Computed values

At the RPBE on rescaled r²SCAN geometries level, interstitial I in PtAl2 (Fm-3m) (I takes a site of Pt and pushes that atom out, under 1 bar of I2, if no compound forms) (remark: not checked against measurements; the lowest interstitial has a host atom off its site, which may take a high barrier to reach; in the undisturbed crystal it would dissolve less, bind to vacancies much more strongly and perhaps move faster) shows a common logarithm of the equilibrium I-to-host atom ratio in solid solution at 100 °C of -38.1, a common logarithm of the equilibrium I-to-host atom ratio in solid solution at 400 °C of -22.9 and a common logarithm of the equilibrium I-to-host atom ratio in solid solution at 800 °C of -15.9.